Computed values

| formula | symmetry | system | method | remark | result |
|---|---|---|---|---|---|
| a-InGaZnO (In:Ga:Zn = 3:2:1) | - | O atom (neighbours Ga at 1.92 Å (which has 4 O), Ga at 1.96 Å (4 O), Ga at 1.97 Å (4 O), In at 2.45 Å (6 O); 2.22 Å from the defect) at an O vacancy (charge +2; the missing O was bonded to 1 In and 2 Ga; nearest metals Ga at 1.9 Å, Ga at 2.1 Å, In at 2.1 Å, In at 3.3 Å and Ga at 3.5 Å) | LAK ΔSCF on r2SCAN geometries | not checked against measurements; a learned potential made the glass; includes a lasting rearrangement of the glass; without the cell's charged background, about 0.2 eV higher per unit of positive charge | O 1s chemical shift in binding energy, referenced to the average of all O sites in the defect-free film 1.48 eV |
| (11-20) 4H-SiC with a nitrided SiO2 dielectric | - | O atom (bonded to 2 Si at 1.59 to 1.74 Å with an angle of 128°; 2.2 Å from the defect's centre; 4.0 Å into the amorphous SiO2 from the interface) at interstitial H (charge -1; 3.5 Å into the amorphous SiO2 from the interface) in a stack | PBEsol ΔSCF on HSE06 geometries | atoms' shifts narrowly missed their lab check; one small model of the interface | XPS binding-energy shift of O 1s from the same atom's defect-free value -2.32 eV; O 1s core-level shift in the initial-state approximation, with respect to the same atom in the absence of the defect -2.11 eV; O 1s ΔBE, final-state part (with defect minus without, same atom) -0.21 eV |
| monoclinic HfO2 | P21/c | Y on Hf's site next to interstitial Li, charge 0, atom: O with 1 Li at 1.97 Å, 3 Hf at 2.17 to 2.27 Å and 1 Y at 2.38 Å, 2.0 Å from the defect | HSE06 ΔSCF on r2SCAN geometries | such values missed their lab check | oxygen 1s core-electron binding energy minus its value at the same site in the defect-free lattice -0.10 eV; O 1s core-level shift with respect to the site-averaged pristine bulk value 0.16 eV |
| HfO2 on Si(001) | - | O atom (bonded to 3 Hf at 1.95 to 2.78 Å; 2.6 Å from the defect's centre; 7.2 Å into the amorphous HfO2 from the interface) at an O vacancy (charge +2; 5.3 Å into the amorphous HfO2 from the interface) in a stack | PBEsol ΔSCF on HSE06 geometries | atoms' shifts narrowly missed their lab check; one small model of the interface; includes a wider rearrangement of the stack; atoms move off their sites; the defect has rebonded away from its first site; not converged with the cell's size | O 1s BE shift (reference: mean peak position inside the amorphous HfO2, defect absent) 0.00 eV; initial-state term of the O 1s XPS chemical shift, measured from the mean peak position within the amorphous HfO2 layer of the model without the defect 0.07 eV |
| hydroxylated monoclinic ZrO2(-111), with 4.5 bridging OH per nm² | - | O atom (bonded to C; one of 2 alike) of intact adsorbed tricarbonyl(1,3-cyclohexadiene)ruthenium, coverage 0.75 per nm² | PBEsol ΔSCF on r2SCAN+rVV10 geometries | not checked against measurements | core-level O 1s binding-energy shift (relative to O bonded to C in gaseous Ru(chd)(CO)3) -0.40 eV |
| amorphous Ga2O3 | - | O atom (neighbours Ga at 1.76 Å (which has 4 O), Ga at 1.78 Å (4 O)), defect-free, quenched sample 5 | r2SCAN ΔSCF | not checked against measurements; a learned potential made the glass | O 1s chemical shift in binding energy, referenced to the average of all O sites in the defect-free film -1.04 eV |
| amorphous ternary oxide containing indium and zinc in a mole ratio of 5 to 1 | - | O atom (of those within 4 Å) whose 1s level changes most at an O vacancy (charge 0) | HSE06 ΔSCF on r2SCAN geometries | not checked against measurements; a learned potential made the glass; most sites may ionize in a larger cell; some sites aren't minima in HSE06; some sites include a lasting rearrangement of the glass | O 1s BE shift vs. the defect-free film's O mean (average of 21 sites) 0.03 eV; lowest of 21 site-resolved oxygen 1s binding-energy shifts, with the oxygen mean in the defect-free film taken as zero -0.99 eV; shift in O 1s core-electron binding energy (ΔCEBE) from the O average of the film without defects, maximum of 21 sites 0.58 eV; O 1s binding energy shift scatter (1σ, 21 sites) 0.40 eV; mean core-level binding-energy shift ΔEB of O 1s (3 sites bonded to 2 In and 2 Zn, zero at the O average of the defect-free film) 0.00 eV; average O 1s chemical shift for oxygen bonded to 3 In (4 sites, relative to the mean oxygen binding energy in the defect-free film) -0.52 eV |
| C-type Y2O3 | - | silicon on the yttrium site adjacent to silicon on the yttrium site (SiY–SiY), charge +2, on the Y site with 6 O at 2.25 to 2.33 Å, atom: O with 1 Si at 1.66 Å and 2 Y at 2.30 to 2.32 Å, 1.7 Å from the defect | r2SCAN ΔSCF | such values missed their lab check | O 1s core-level shift (CLS) referenced to the ideal bulk crystal 1.20 eV; initial-state contribution to the O 1s core-level shift relative to the perfect crystal 0.72 eV; screening contribution to the O 1s binding-energy shift with respect to the pristine crystal 0.48 eV |
| HfO2/SiO2 on Si0.5Ge0.5(001) strained to Si | - | O atom (bonded to 1 Si at 1.66 Å and 1 P at 1.66 Å with an angle of 151°; bonded to the added P; 0.1 Å into the Si0.5Ge0.5 from the Si0.5Ge0.5/SiO2 interface at the channel's upper face) at a Si dangling bond (backed by one Ge, one O and one Si) with P in place of the Si (charge 0; 0.5 Å into the Si0.5Ge0.5 from the Si0.5Ge0.5/SiO2 interface at the channel's upper face) in a stack | PBEsol ΔSCF on HSE06 geometries | atoms' shifts narrowly missed their lab check; one small model of the interface; the alloy is an ordered stand-in | XPS binding-energy shift of O 1s from the same atom's defect-free value 0.10 eV; O 1s core-level shift in the initial-state approximation, with respect to the same atom in the absence of the defect 0.33 eV; O 1s ΔBE, final-state part (with defect minus without, same atom) -0.23 eV |
| α-cristobalite SiO2(101) with 4.9 single silanols per nm² | - | O atom (in C4H13N2OSi; bonded to H and Si; accepting an H bond from O, donating an H bond to O) of the adsorbed product of the step O-SiH(NMe2)2* + H2O2 → O-Si(NMe2)2(OH)* + H2O (earlier: SiH(NMe2)3 binds at O-H and loses NMe2 as HNMe2), coverage 0.61 per nm² | r2SCAN ΔSCF on r2SCAN+rVV10 geometries | not checked against measurements; the product may have lower forms | O 1s binding energy shift relative to the O atom bonded to H and O in gas-phase H2O2 -2.34 eV; initial-state contribution to the O 1s core-level shift relative to O bonded to H and O in gaseous H2O2 -0.78 eV; final-state effect on the O 1s CLS relative to gaseous H2O2 (O bonded to H and O) -1.56 eV |
| hydroxyl-terminated alpha-Al2O3(1-102) with 4.1 terminal and 4.1 bridging OH groups per square nanometer | - | O atom (bonded to H and C; donating an H bond to O) of intact adsorbed acetylacetone (enol), coverage 0.82 per nm² | PBEsol ΔSCF on r2SCAN+rVV10 geometries | not checked against measurements; at best metastable, as a reacted form is lower | O 1s core-level shift (CLS) vs. O bonded to H and C in gas-phase Hacac -0.54 eV |
| a-InGaZnO (In:Ga:Zn = 5:1:3) | - | O atom (neighbours Ga at 1.81 Å (which has 3 O), Zn at 1.97 Å (4 O), In at 2.09 Å (6 O); 1.98 Å from the defect) at an O vacancy holding one H (charge -1; as H on metal; the missing O was bonded to 1 In, 1 Ga and 1 Zn; nearest metals Zn at 1.5 Å, In at 2.1 Å, Ga at 2.5 Å, Zn at 3.3 Å and Zn at 3.4 Å) | LAK ΔSCF on r2SCAN geometries | not checked against measurements; a learned potential made the glass; it may ionize in a larger cell; metals trap two of the electrons, and in HSE06 such forms are almost never as stable as charge +1; without the cell's charged background, about 0.2 eV higher per unit of positive charge | O 1s chemical shift in binding energy, referenced to the average of all O sites in the defect-free film -0.96 eV |
| a-HfO2/a-In3GaZn2O8 stack | - | O atom (bonded to 1 Zn at 1.98 Å and 2 Hf at 2.02 to 2.04 Å; 2.2 Å from the defect's centre; 1.5 Å into the amorphous HfO2 from the interface) at an O vacancy with added NH (charge +2; 0.4 Å into the amorphous In3GaZn2O8 from the interface) in a stack | HSE06 ΔSCF | atoms' shifts narrowly missed their lab check; one small model of the interface; includes a wider rearrangement of the stack; the passivant doesn't stay bonded at the defect; a lower structure may be missing | O 1s BE shift (reference: mean peak position inside the amorphous HfO2, defect absent) -0.17 eV |
| Al2O3/Ge(001) | - | O atom (bonded to 1 Al at 1.86 Å and 2 Ge at 1.91 to 1.93 Å; 4.2 Å from the defect's centre; 0.6 Å into the amorphous Al2O3 from the interface) at a Ge dangling bond (backed by three Ge) with N in place of the Ge (charge -2; 1.2 Å into the Ge from the interface) in a stack | PBEsol ΔSCF on HSE06 geometries | atoms' shifts narrowly missed their lab check; one small model of the interface | O 1s BE shift (reference: mean peak position inside the amorphous Al2O3, defect absent) 0.21 eV; initial-state term of the O 1s XPS chemical shift, measured from the mean peak position within the amorphous Al2O3 layer of the model without the defect 1.63 eV; final-state relaxation component of the oxygen 1s photoemission shift from the average line inside the amorphous Al2O3 before the defect is introduced -1.42 eV |
| amorphous Al2O3 on amorphous InGaZnO4 | - | O atom (bonded to 2 Ga at 1.89 to 1.97 Å and 1 Zn at 2.03 Å; 2.3 Å from the defect's centre; 2.3 Å into the amorphous InGaZnO4 from the interface) at N on O's site with added H (charge 0; 0.7 Å into the amorphous InGaZnO4 from the interface) in a stack | PBEsol ΔSCF on HSE06 geometries | atoms' shifts narrowly missed their lab check; one small model of the interface; includes a wider rearrangement of the stack | O 1s BE shift (reference: mean peak position inside the amorphous InGaZnO4, defect absent) -0.44 eV; initial-state term of the O 1s XPS chemical shift, measured from the mean peak position within the amorphous InGaZnO4 layer of the model without the defect -0.64 eV; final-state relaxation component of the oxygen 1s photoemission shift from the average line inside the amorphous InGaZnO4 before the defect is introduced 0.20 eV |
| bixbyite In2O3 | Ia-3 | Ga on In's site next to Si on In's site, charge +1, on the In site with 6 O at 2.13 to 2.23 Å, atom: O with 1 Si at 1.69 Å and 3 In at 2.37 to 2.50 Å, 1.7 Å from the defect | HSE06 ΔSCF on r2SCAN geometries | such values missed their lab check | O 1s core-level shift (CLS) referenced to the ideal bulk crystal 0.80 eV |
| amorphous Ga-Zn oxide (Ga:Zn = 1:2) | - | O atom (neighbours Ga at 1.93 Å (which has 4 O), Zn at 1.95 Å (4 O), Zn at 2.00 Å (4 O), Zn at 2.11 Å (5 O); 1.43 Å from the defect) at an O vacancy (charge +2; the missing O was bonded to 1 Ga and 3 Zn; nearest metals Ga at 1.8 Å, Zn at 2.2 Å, Zn at 2.3 Å, Zn at 2.3 Å and Zn at 3.1 Å) | r2SCAN ΔSCF | not checked against measurements; a learned potential made the glass; without the cell's charged background, about 0.2 eV higher per unit of positive charge | O 1s chemical shift in binding energy, referenced to the average of all O sites in the defect-free film 0.60 eV |
| amorphous ternary oxide containing indium and gallium in a mole ratio of 1 to 5 | - | O atom (neighbours Ga at 1.88 Å (which has 5 O), Ga at 1.90 Å (5 O), Ga at 1.97 Å (4 O); 2.43 Å from the defect) at interstitial H (charge -1; as H on metal; nearest metals Ga at 1.6 Å, Ga at 1.7 Å, Ga at 2.7 Å, Ga at 3.1 Å and Ga at 3.1 Å) | r2SCAN ΔSCF | not checked against measurements; a learned potential made the glass; usually not the lowest form at this charge; without the cell's charged background, about 0.2 eV higher per unit of positive charge | O 1s chemical shift in binding energy, referenced to the average of all O sites in the defect-free film -0.01 eV |
| a-InGaZnO (In:Ga:Zn = 2:1:3) | - | random atom, defect-free | HSE06 ΔSCF on r2SCAN geometries | not checked against measurements; a learned potential made the glass | average O 1s binding energy shift of the 5 O atoms coordinated by 2 In, 1 Ga and 1 Zn, with respect to the O average in the defect-free film 0.10 eV; mean core-level binding-energy shift ΔEB of O 1s (8 sites bonded to 2 In and 2 Zn, zero at the O average of the defect-free film) -0.07 eV; mean core-level binding-energy shift ΔEB of O 1s (6 sites bonded to 3 In and 1 Zn, zero at the O average of the defect-free film) -0.14 eV; average O 1s binding energy shift of the 4 O atoms coordinated by 1 In, 1 Ga and 1 Zn, with respect to the O average in the defect-free film 0.06 eV; average O 1s binding energy shift of the 11 O atoms coordinated by 1 In, 1 Ga and 2 Zn, with respect to the O average in the defect-free film 0.21 eV; mean core-level binding-energy shift ΔEB of O 1s (4 sites bonded to 1 In and 3 Zn, zero at the O average of the defect-free film) -0.30 eV |
| amorphous Al2O3 on β-Ga2O3(-201) | - | O atom (bonded to 2 Al at 1.76 Å and 1 Ga at 2.27 Å; 2.1 Å from the defect's centre; 0.9 Å into the amorphous Al2O3 from the interface) at an O vacancy (charge +2; 1.0 Å into the amorphous Al2O3 from the interface) in a stack | HSE06 ΔSCF | atoms' shifts narrowly missed their lab check; one small model of the interface; the glass has partly ordered; includes this model's interface dipole | O 1s core-level shift (CLS) relative to the mean line inside the defect-free β-Ga2O3 0.61 eV |
| relaxed-Si0.25Ge0.75(001)/SiO2 heterostructure | - | O atom (bonded to 2 Si at 1.61 to 1.65 Å with an angle of 135°; 3.4 Å from the defect's centre; 1.4 Å into the amorphous SiO2 from the interface) at a Ge dangling bond (backed by two Si and one Ge) (charge -1; 0.7 Å into the Si0.25Ge0.75 from the interface) in a stack | PBEsol ΔSCF on HSE06 geometries | atoms' shifts narrowly missed their lab check; one small model of the interface; the alloy is an ordered stand-in | XPS binding-energy shift of O 1s from the same atom's defect-free value -0.64 eV; O 1s core-level shift in the initial-state approximation, with respect to the same atom in the absence of the defect -0.57 eV; O 1s ΔBE, final-state part (with defect minus without, same atom) -0.07 eV |
| a-SiO2/a-InGaZnO4 stack | - | O atom (bonded to 1 Si at 1.69 Å, 1 Ga at 1.87 Å and 1 In at 2.33 Å; 3.0 Å from the defect's centre; 0.1 Å into the amorphous InGaZnO4 from the interface) at an O vacancy with added S (charge 0; 1.5 Å into the amorphous InGaZnO4 from the interface) in a stack | HSE06 ΔSCF | atoms' shifts narrowly missed their lab check; one small model of the interface | O 1s BE shift (reference: mean peak position inside the amorphous InGaZnO4, defect absent) 1.18 eV |
| hafnon (HfSiO4) | - | antisite silicon on the hafnium sublattice adjacent to hydrogen at an interstitial site (Si(Hf)–H(i)), charge -1, atom: O with 1 Si at 1.58 Å and 1 Hf at 2.06 Å, 1.8 Å from the defect | r2SCAN ΔSCF | such values missed their lab check | O 1s core-level shift (CLS) referenced to the ideal bulk crystal -1.64 eV; initial-state contribution to the O 1s core-level shift relative to the perfect crystal -1.66 eV; screening contribution to the O 1s binding-energy shift with respect to the pristine crystal 0.02 eV |
| hydroxylated hexagonal La2O3(0001) (10.0 OH/nm²) | - | O atom (bonded to C; accepting 3 H bonds from O) of intact adsorbed hexafluoroacetylacetone (enol), coverage 0.83 per nm² | PBEsol ΔSCF on r2SCAN+rVV10 geometries | not checked against measurements; one of several forms of this termination; the surface is metastable, as it has a lower form; a bond of the surface opens; a little less sure, as it converged slowly | O 1s CLBE shift referenced to the O bonded to C in the free Hhfac molecule -4.17 eV |